Simulation summary

Formula & Case & Method & Remark & Lowest Hirshfeld spin population on one N,N'-dimethylacetamidinato ligand & Highest Hirshfeld spin population on one N,N'-dimethylacetamidinato ligand \\
\hline
gaseous MoO(Me-amd)2⁻ & doublet, anion of: bis(N,N'-dimethylacetamidinato)oxomolybdenum & ωB97X-D3(BJ) & the ion is at best metastable & 0.04 & 0.86 \\